DFT results

## Cd2NbSbO7 in P4122
r²SCAN results
net magnetic moment μ: 0.00 μ_B/atom

## Pd4Te in P-42_1c
r²SCAN results
net magnetic moment μ: 0.00 μ_B/atom

## yttrium oxyselenide in P-3m1
r²SCAN results
net magnetic moment μ: 0.00 μ_B/atom

## ordered Sn0.75Ge0.25Se in Pm
r2SCAN+rVV10 results
net magnetic moment μ: 0.00 μ_B/atom

## YZnWO5 in Pbam
r²SCAN results
net magnetic moment μ: 0.00 μ_B/atom

## MgHfI3Cl3 in R3
r2SCAN+rVV10 results
net magnetic moment μ: 0.00 μ_B/atom

## Na4Pd3Ge4 in P4/mnc
r2SCAN+rVV10 results
net magnetic moment μ: 0.00 μ_B/atom

## KNaGa2Te4 in C2/c
r2SCAN+rVV10 results
net magnetic moment μ: 0.00 μ_B/atom

## Zr13Te18 in P-31m
r2SCAN+D3 results
remark: the magnetic order is undecided
net magnetic moment μ: 0.00 μ_B/atom

## Zr6Pd2Zn in I4/mmm
r²SCAN results
net magnetic moment μ: 0.00 μ_B/atom

## Sr2NbO4 in Cmce
r²SCAN results
net magnetic moment μ: 0.00 μ_B/atom

## CdSb2O6 in P321
r²SCAN results
net magnetic moment μ: 0.00 μ_B/atom

## LaSb3Se6 in P21/m
r2SCAN+rVV10 results
net magnetic moment μ: 0.00 μ_B/atom

## Li3Ga3As4O12 in P2_12_12
r²SCAN results
net magnetic moment μ: 0.00 μ_B/atom

## MgPd2Cu in P4/mmm
r²SCAN results
net magnetic moment μ: 0.00 μ_B/atom

## Mg3Ni5Pt in P6_322
r²SCAN results
remark: the magnetic order is undecided
net magnetic moment μ: 0.16 μ_B/atom

## BeSi3As2 in P-4m2
r²SCAN results
net magnetic moment μ: 0.00 μ_B/atom

## LiY7Cu16O32 in P1
HSE results
remark: the magnetic order is undecided
net magnetic moment μ: 0.04 μ_B/atom

## InTh4Te3 in Im-3m
r2SCAN+rVV10 results
net magnetic moment μ: 0.00 μ_B/atom

## Ca3CdSe4 in I4/mmm
r2SCAN+rVV10 results
net magnetic moment μ: 0.00 μ_B/atom

## SiB2CP2 in Cmc2_1
HSE06+D3 results
net magnetic moment μ: 0.00 μ_B/atom

## KInS2 in C2/c
HSE06+D3 results
net magnetic moment μ: 0.00 μ_B/atom

## ZnInAsTe in Pmn2_1
r2SCAN+rVV10 results
net magnetic moment μ: 0.00 μ_B/atom

## GeSb2Te in R3m
r2SCAN+D4 results
net magnetic moment μ: 0.00 μ_B/atom